First-principles data

crystal; symmetry; case; functional; calculated largest gap near EF [eV]; calculated highest occupied to lowest unoccupied eigenvalue gap [eV]; net spin magnetic moment per cell [Bohr magnetons]; maximum local spin moment [Bohr magnetons]
trigonal PbPoMnO6; P312; neutral point defect V_O, 27-atom cell; HSE06 hybrid DFT; 1.346; 1.346; 7; 2.955